Simulation summary

| Crystal | Symmetry | Theory | Hole effective mass (harmonic mean over directions) [m0] | Relative energy vs. the R-3m ordering with 14% heteroatomic pairs [meV/atom] |
|---|---|---|---|---|
| rhombohedral Mg$_4$Zn$_3$O$_7$ | #160 | r²SCAN | 1.256 | -0.965 |